Compound	Symmetry	Case	Method	Remark	Result
non-crystalline In-Ga oxide of metal composition In:Ga = 1:5	-	13 O atoms (those within 4 Å of the defect) at interstitial H (charge -1; as H on metal; nearest metals Ga at 1.5 Å, In at 2.3 Å, Ga at 2.3 Å, Ga at 3.5 Å and Ga at 3.5 Å)	r2SCAN	not checked against measurements; a learned potential made the glass; usually not the lowest form at this charge; includes a lasting rearrangement of the glass; without the cell's charged background, about 0.2 eV higher per unit of positive charge	mean initial-state O 1s core-level shift (CLS) in binding energy vs. the same atoms without the defect -0.17 eV
amorphous SiOCN with 11% H and one added Zn atom	-	charge 0, mean over cells' lowest sites	HSE06 on r2SCAN geometries	not checked against measurements; the glass is a bond-switching model	formation energy with μ_Zn set to the energy of an isolated Zn atom -0.67 eV
V substituted at the Ta position in non-crystalline Ru$_{37}$Ta$_{37}$N$_{26}$	-	mean over sites	r2SCAN	not checked against measurements; a learned potential made the glass; only 1 site gave a value; sites were chosen for an easy hop of the host's atom	vacancy binding energy, E$_b$, with a neighbouring Ta vacancy (positive if attractive) -0.16 eV; ΔE$_a$ vs Ta self-diffusion, vacancy hop (barrier difference − binding) -0.36 eV
monoclinic HfO$_2$	-	$\mathrm{W_{Hf}}$–$\mathrm{Sc_{Hf}}$ complex, charge 0, spin 1/2, about C1 symmetry, nucleus: Sc with 7 O at 2.05 to 2.31 Å, part of the defect, 3.26 Å from the atom with the most spin	DD-PBE0 on HSE06 geometries	transition-metal guests' couplings missed their lab check	⁴⁵Sc isotropic hfc constant 9.32 MHz; axial ⁴⁵Sc HFC parameter b (A$_∥$ = A$_{iso}$ + 2b) 1.01 MHz
wurtzite GaN	P6$_3$mc, #186	$\mathrm{Zn_{Ga}}$–$\mathrm{Zn_{Ga}}$ complex, in its lowest form at each charge	DD-r2SCAN	the pair may not be bound; not checked against measurements	minimum principal component of the elastic dipole tensor, charge state -2, Fermi level at the valence band maximum (positive for expansion) 4.0 eV; intermediate principal value of the elastic dipole tensor (positive = expansive) for charge state -2, Fermi level at the VBM 4.3 eV; largest principal elastic dipole component, q = -2, Fermi level referenced to and set at the VBM (positive sign for lattice dilation) 9.4 eV
cubic Sc$_2$O$_3$	Ia$\bar{3}$, #206	$\mathrm{H_{i}}$–$\mathrm{V_{O}}$ complex, charge -1	r2SCAN	such values missed their lab check, which had only other elements	Sc 2p binding energy shift from the defect-free crystal in the initial-state approximation, for one atom 1.8 Å from the defect centre (lower value of 2 site types at this distance) -0.75 eV; initial-state ΔE$_B$(Sc 2p) w.r.t. perfect crystal (one atom at r = 1.8 Å from defect center, higher-valued of 2 site types at this r) -0.55 eV; Sc 2p E$_B$(defective) − E$_B$(pristine) in the initial-state picture for an atom 2.7 Å from the defect centre -0.56 eV; Sc 2p E$_B$(defective) − E$_B$(pristine) in the initial-state picture for an atom 3.0 Å from the defect centre -0.51 eV; Sc 2p binding energy shift from the defect-free crystal in the initial-state approximation, for one atom 3.1 Å from the defect centre (lower value of 2 site types at this distance) -0.21 eV; initial-state ΔE$_B$(Sc 2p) w.r.t. perfect crystal (one atom at r = 3.1 Å from defect center, higher-valued of 2 site types at this r) -0.10 eV
a Ga vacancy near the interface of pseudomorphic Al0.5Ga0.5N on GaN(0001)	-	1.0 Å into the GaN from interface 1, the Ga face, (0001), of GaN against Al0.5Ga0.5N, at a site bonded to 4 N	TASK	one site in one model; the defect moves or rebonds away from this site; includes a wider rearrangement of the stack; the same calculation in HSE06 missed its lab check	(+3/0) charge transition level above the VBM of GaN 0.03 eV
amorphous In-Ga-Zn-O (In:Ga:Zn = 3:1:2)	-	Zn atom (bonded to 4 O and 1 H; to 6 O without the defect; 1.92 Å from the defect) at an O vacancy holding one H (charge -1; as H on metal; the missing O was bonded to 1 In and 3 Zn; nearest metals Zn at 1.7 Å, Zn at 1.9 Å, In at 2.0 Å, Zn at 2.1 Å and Zn at 3.3 Å)	r2SCAN	such values missed their lab check; a learned potential made the glass; it may ionize in a larger cell; metals trap two of the electrons, and in HSE06 such forms are almost never as stable as charge +1	⁶⁷Zn NMR quadrupolar coupling parameter C_Q 24.3 MHz; EFG asymmetry parameter η 0.52
amorphous La$_2$Hf$_2$O$_7$ network	-	reaction La-O + HF → La-F + H-O of one molecule with one La-O bond, at one 2.4 Å bond picked as typical, with the attacked La bonded to 7 O, and the leaving O to 1 Hf and 2 La at angles of 100° and 106° to the bond	PBE0-D3(BJ) on r2SCAN+rVV10 geometries	a learned potential made the glass	theoretical E$_{LUMO}$ − E$_{HOMO}$ at Γ for the starting cell without the molecule 5.87 eV
amorphous form of Ga$_2$O$_3$	-	Ga atom (neighbours O at 1.83, 1.94, 2.03 and 2.06 Å; H at 1.62 Å; nearest metal Ga at 3.06 Å; 1.62 Å from the defect) at an O vacancy holding two H (charge 0; as two H on metals; the missing O was bonded to 3 Ga; nearest metals Ga at 1.6 Å, Ga at 2.0 Å, Ga at 2.1 Å, Ga at 3.0 Å and Ga at 3.6 Å)	r2SCAN	not checked against measurements; a learned potential made the glass; with the core hole its sign may differ	Ga 1s BE shift (initial state only) vs. mean Ga BE of the defect-free film -0.03 eV; initial-state ΔBE(Ga 1s) vs. the same atom without the defect 0.26 eV
rock-salt MgO	-	point defect $\mathrm{Au_{Mg}}$, charge 0, spin 1/2, about D4h symmetry, nucleus: Mg with 6 O at 2.09 to 2.12 Å, 2.99 Å from the atom with the most spin, mean of 4 alike	HSE06	-	²⁵Mg nuclear quadrupole coupling constant 1.37 MHz; EFG asymmetry parameter η 0.03; Voronoi atomic spin population ρ -0.003 electrons
Sn grain-boundary diffusion in the (10$\bar{1}$2)[1$\bar{2}$10] symmetric tilt GB of HCP Ru	-	-	RPBE	the same calculation in r2SCAN missed its lab check	E$_a$ along [1$\bar{2}$10], with any defect formation energy included 3.38 eV; E$_a$ along [10$\bar{1}$$\bar{1}$], with any defect formation energy included 3.91 eV; activation energy in the easiest direction minus the bulk value -1.06 eV; activation energy in the easiest direction minus the bulk value, plus the segregation energy -1.56 eV